Calculated properties

WIr2 (Cmcm) | HISS | calculated band gap 0.0 eV